Computed values

When a Sr2ZnO3(001) slab (Pnma, No. 62) (Sr termination above O and, on the other side, Zn termination above O) is calculated with r²SCAN, the mean surface energy is 0.84 J/m², the empty surface states below conduction bottom is 0.38 eV and the mean tensile surface stress averaged over directions is 1.5 N/m.
When the (100) surface of RhIn3 (P42/mnm) (ending in 2 In over RhIn2 and, on the other side, ending in RhIn2 over RhIn2) is calculated with r²SCAN, the mean surface energy is 0.97 J/m² and the mean tensile surface stress averaged over directions is 1.2 N/m.
When the (001) surface of Sr5Cd2Sb5F (Cmcm) (ending in Sr over Cd and, on the other side, ending in Sb over Sr2SbF) is calculated with r²SCAN+rVV10, the mean surface energy is 0.90 J/m² and the mean tensile surface stress averaged over directions is 0.5 N/m.
We ran r²SCAN on a B2 ScMg(111) slab (Mg termination above Sc and, on the other side, Sc termination above Mg) and found that its mean surface energy is 1.35 J/m² and its mean tensile surface stress averaged over directions is 0.3 N/m.